We ran rev-vdW-DF2 on TlGa₄AlSb₆ in P3m1 and found that its volume is 31 Å3/atom.
When ZrMoCN in P31m is calculated with DFT (LDA) (remark: doubtful: it includes the strain energy of another functional's geometry), the heat of formation is -0.8 eV atom⁻¹.